First-principles data

At the PET-OMat-S (machine-learned potential) level, MoSn3S8 (R-3m) (remark: not the ground state) shows an atomic volume of 24 A^3/atom.